DFT results

HCOOH/Ir(111) with 3.1 acac nm⁻² preadsorbed (1.61 nm² cell, acac: acetylacetonate) was studied in RPBE//rev-vdW-DF2 (remark: the same calculation in rev-vdW-DF2 missed its lab check on clean surfaces; the layer rearranges into a lower form than its reference; the layer has a lower arrangement that the search missed; the search may have missed a lower arrangement of the layer; the clean surface's cell may differ in width; it binds differently on the clean surface), where its change in adsorption energy from the clean surface (positive if weaker) equals -0.25 eV.
Within RPBE//rev-vdW-DF2, atomic N adsorbed on Mo(110) precovered with 1.1 PhMe per nm² (surface cell area 1.75 nm²) (remark: the same calculation in rev-vdW-DF2 missed its lab check on clean surfaces; the clean surface's cell may differ in width) is found to have a change in adsorption energy from the clean surface (positive if weaker) of 0.01 eV.
Within rev-vdW-DF2, COOH adsorbed on Rh(111) precovered with 1.9 (MeCp) per nm² (1.57 nm² cell) (remark: this method missed its lab check on clean surfaces; the clean surface's cell may differ in width) is found to have a change in adsorption energy from the clean surface (positive if weaker) of -0.11 eV.
HCO adsorbed on Ru(0001) precovered with 11.8 O per nm² (1.02 nm² cell) was studied in RPBE//rev-vdW-DF2 (remark: the same calculation in rev-vdW-DF2 missed its lab check on clean surfaces; an adsorbed state may be short-lived), where its change in adsorption energy from the clean surface (positive if weaker) equals 0.90 eV.
SiH₄ adsorbed on the Si-terminated (011) surface of MnP-type RhSi (axes b < a < c) with 10.1 F per nm² adsorbed beforehand (surface cell area 1.58 nm²) was studied in rev-vdW-DF2 (remark: this method missed its lab check on clean surfaces; the surface itself rearranges; the layer rearranges into a lower form than its reference; an adsorbed state may be short-lived; it may split as it lands; may include a further rebuilding of the surface; it binds differently on the clean surface), where its change in adsorption energy from the clean surface (positive if weaker) equals -0.14 eV.
Si₃H₈ adsorbed on the PF₃-precovered Si-terminated Mo₃Si(110) surface (3.7 PF₃/nm²) (surface cell area 1.35 nm²) was studied in optB88-vdW//rev-vdW-DF2 (remark: the same calculation in rev-vdW-DF2 missed its lab check on clean surfaces; the layer rearranges into a higher form than its reference, and a lower one may exist; it may split as it lands), where its change in adsorption energy from the clean surface (positive if weaker) equals 0.64 eV.
Si₂Cl₆ adsorbed on Si-terminated tetragonal MoSi₂(112) precovered with 1.8 C₆H₆ per nm² (surface cell area 1.65 nm²) was studied in RPBE//rev-vdW-DF2 (remark: the same calculation in rev-vdW-DF2 missed its lab check on clean surfaces; the clean surface's cell may differ in width), where its change in adsorption energy from the clean surface (positive if weaker) equals 0.06 eV.
Within r2SCAN+rVV10//rev-vdW-DF2, the Ni(CH₂CHCH₂)₂ adsorbate on the NiSi(111) slab with mixed Ni–Si termination and a pre-existing adlayer of 1.7 CH₂CHCH₂ units per nm² (surface cell area 1.16 nm²) (remark: the same calculation in rev-vdW-DF2 missed its lab check on clean surfaces; the layer rearranges into a higher form than its reference, and a lower one may exist; it binds differently on the clean surface) is found to have a change in adsorption energy from the clean surface (positive if weaker) of 1.19 eV.
Within r2SCAN+rVV10//rev-vdW-DF2, SiH3SiH2SiH2 adsorbed on Si-terminated CoSi2(111) precovered with 3.6 CO per nm² (1.12 nm² cell) (remark: the same calculation in rev-vdW-DF2 missed its lab check on clean surfaces; a pose with a barely broken bond is lower; an adsorbed state may be short-lived) is found to have a change in adsorption energy from the clean surface (positive if weaker) of 0.15 eV.
Within RPBE//rev-vdW-DF2, AlH(CH₃)₂ adsorbed on the CH₃CH(CH₃)O-precovered Al-terminated Al₃Ti(110) surface (3.6 CH₃CH(CH₃)O/nm²) (surface cell area 1.4 nm²) (remark: the same calculation in rev-vdW-DF2 missed its lab check on clean surfaces; the layer rearranges into a higher form than its reference, and a lower one may exist; an adsorbed state may be short-lived; it binds differently on the clean surface) is found to have a change in adsorption energy from the clean surface (positive if weaker) of 1.16 eV.
Within optB88-vdW//rev-vdW-DF2, atomic H adsorbed on Al-terminated RuAl(100) precovered with 2.5 acac per nm² (1.61 nm² cell, acac: acetylacetonate) (remark: the same calculation in rev-vdW-DF2 missed its lab check on clean surfaces; the clean surface's cell may differ in width) is found to have a change in adsorption energy from the clean surface (positive if weaker) of -0.08 eV.